Calculated properties

Task: estimate the DFT-r2SCAN result for Zn$_{2}$Ag$_{4}$Ba [I4/mmm, tetragonal].
Answer: states at the Fermi level 0.30 per eV per atom

Q: What does DFT-r2SCAN give for AgIr3O9 [P21/m]?
A: The states at the Fermi level is 0.56 per eV per atom.

Task: estimate the DFT-r2SCAN result for Pt$_{5}$Rh$_{5}$V$_{2}$ [C2/m, monoclinic].
Answer: states at the Fermi level 0.88 per eV per atom

Q: What does DFT-r2SCAN give for Ag14ZnSi [Amm2]?
A: The states at the Fermi level is 0.30 per eV per atom.

Task: estimate the DFT-r2SCAN result for Rh$_{5}$MgY$_{2}$Ge$_{2}$ [P4/mbm, tetragonal].
Answer: states at the Fermi level 0.27 per eV per atom

Task: estimate the DFT-r2SCAN result for AlCo$_{3}$Fe$_{5}$Zr$_{3}$ [R3m, rhombohedral].
Answer: states at the Fermi level 0.68 per eV per atom

Task: estimate the DFT-r2SCAN result for Zr6FeCo [Amm2].
Answer: states at the Fermi level 0.84 per eV per atom

Q: What does DFT-r2SCAN give for Ti$_{4}$SiC$_{2}$ [Cmcm, orthorhombic]?
A: The states at the Fermi level is 0.43 per eV per atom.

Q: What does DFT-r2SCAN give for La3Co2In4 [P-6]?
A: The states at the Fermi level is 0.30 per eV per atom.

Q: What does DFT-r2SCAN give for AuPdMg [P6$_{3}$/mmc, hexagonal]?
A: The states at the Fermi level is 0.29 per eV per atom.

Task: estimate the DFT-r2SCAN result for Nb3MoRu [Cmcm].
Answer: states at the Fermi level 0.43 per eV per atom

Task: estimate the r2SCAN+rVV10 result for RhCr$_{2}$Te$_{6}$ [P$\bar{3}$1m, trigonal].
Answer: states at the Fermi level 0.48 per eV per atom

Q: What does r2SCAN+U give for NiSeO2 [Pm]?
A: The states at the Fermi level is 0.10 per eV per atom.

Task: estimate the DFT-r2SCAN result for Ga$_{3}$Pd$_{2}$Zr$_{2}$ [C2/m, monoclinic].
Answer: states at the Fermi level 0.38 per eV per atom

Task: estimate the DFT-r2SCAN result for Ti6Al2Ge [P-62m].
Answer: states at the Fermi level 0.76 per eV per atom

Task: estimate the DFT-r2SCAN result for InNiY$_{4}$ [F$\bar{4}$3m, cubic].
Answer: states at the Fermi level 0.99 per eV per atom